| formula | space group | method | result |
|---|---|---|---|
| orthorhombic La11Cu4Zn9 | Cmmm, orthorhombic | DFT (r2SCAN) | electrons per atom (filled shells, Zn 3d) 9.9; band centre from the Fermi level (filled shells, Zn 3d) -7.11 eV |
| orthorhombic Ca3NiP2 | Pnma, orthorhombic | DFT (r2SCAN) | electrons per atom (filled shells, Ni 3d) 9.1; band centre from the Fermi level (filled shells, Ni 3d) -1.70 eV; electrons per atom (filled shells, P 3p) 4.8; band centre from the Fermi level (filled shells, P 3p) -3.06 eV |
| tetragonal Ca2MgGe2O7 | P-42_1m, tetragonal | DFT (r2SCAN) | electrons per atom (filled shells, Ge 4s) 0.5; band centre from the valence band top (filled shells, Ge 4s) -6.14 eV; electrons per atom (filled shells, Ge 4p) 1.0; band centre from the valence band top (filled shells, Ge 4p) -3.23 eV; electrons per atom (filled shells, O 2p) 5.2; band centre from the valence band top (filled shells, O 2p) -1.57 eV |
| CeEuN2 | R-3m | DFT (r2SCAN) | electrons per atom (filled shells, Ce 5d) 1.6; band centre from the Fermi level (filled shells, Ce 5d) -2.83 eV; electrons per atom (filled shells, Ce 4f) 0.9; band centre from the Fermi level (filled shells, Ce 4f) -1.71 eV; electrons per atom (filled shells, Eu 5d) 1.1; band centre from the Fermi level (filled shells, Eu 5d) -2.43 eV |
| trigonal Sc3PoI7 | P3m1, trigonal | r2SCAN+rVV10 | electrons per atom (filled shells, Sc 3d) 1.6; electrons per atom (filled shells, Po 6p) 4.5; band centre from the valence band top (filled shells, Po 6p) -0.99 eV; electrons per atom (filled shells, I 5p) 5.3; band centre from the valence band top (filled shells, I 5p) -2.11 eV |
| monoclinic Sc(O2)(PO4) | P2_1/c, monoclinic | DFT (r2SCAN) | electrons per atom (filled shells, Sc 3d) 1.2; band centre from the valence band top (filled shells, Sc 3d) -2.94 eV; electrons per atom (filled shells, P 3p) 1.0; band centre from the valence band top (filled shells, P 3p) -4.72 eV; electrons per atom (filled shells, O 2p) 4.6; band centre from the valence band top (filled shells, O 2p) -2.93 eV |
| Ba3Ga4O9 | P-1 | DFT (r2SCAN) | electrons per atom (filled shells, O 2p) 5.1; band centre from the valence band top (filled shells, O 2p) -1.54 eV |
| orthorhombic Rb2CuICl3 | Aea2, orthorhombic | r2SCAN+U+rVV10 | electrons per atom (filled shells, Rb 4p) 6.0; band centre from the valence band top (filled shells, Rb 4p) -9.21 eV; electrons per atom (filled shells, Cu 3d) 9.4; band centre from the valence band top (filled shells, Cu 3d) -3.26 eV; electrons per atom (filled shells, I 5p) 5.6; band centre from the valence band top (filled shells, I 5p) -0.78 eV |
| orthorhombic UO2Br | Cmcm, orthorhombic | r2SCAN+rVV10 | electrons per atom (filled shells, U 6d) 1.6; band centre from the valence band top (filled shells, U 6d) -4.49 eV; electrons per atom (filled shells, U 5f) 2.6; band centre from the valence band top (filled shells, U 5f) -2.03 eV; electrons per atom (filled shells, O 2p) 4.5; band centre from the valence band top (filled shells, O 2p) -3.92 eV |
| Mg3In4 | Cmmm | DFT (r2SCAN) | electrons per atom (filled shells, In 5s) 1.4; band centre from the Fermi level (filled shells, In 5s) -5.36 eV; electrons per atom (filled shells, In 5p) 2.5; band centre from the Fermi level (filled shells, In 5p) -3.06 eV |
| tetragonal Ba2Pd4ZnAs3 | P-4m2, tetragonal | DFT (r2SCAN) | electrons per atom (filled shells, As 4s) 1.7; band centre from the Fermi level (filled shells, As 4s) -11.15 eV; electrons per atom (filled shells, As 4p) 4.0; band centre from the Fermi level (filled shells, As 4p) -3.25 eV |
| triclinic Hg2P2O7·2H2O | P-1, triclinic | DFT (r2SCAN) | electrons per atom (filled shells, O 2p) 5.0; band centre from the valence band top (filled shells, O 2p) -3.24 eV |